DFT results

Crystal  Case  Method  Remark  NQCC C_Q for ¹⁷O [MHz]  EFG asymmetry parameter η
a-InGaZnO₄ model prepared by cooling at 3 K/ps  O atom (bonded to 1 In, 1 Ga and 1 Zn; to 2 In, 1 Ga and 1 Zn without the defect; 2.91 Å from the defect) at an O vacancy holding two H (charge 0; as two H on metals; the missing O was bonded to 1 In, 1 Ga and 1 Zn; nearest metals Zn at 2.1 Å, In at 2.1 Å, Zn at 2.7 Å, Ga at 3.0 Å and Ga at 3.1 Å)  DFT-r2SCAN  such values missed their lab check; a learned potential made the glass  5.59  0.47